First-principles data

r2SCAN+rVV10 gives cubic ThRhBi intermetallic (F-43m, #216) a magnetic moment of 0.00 μB per atom.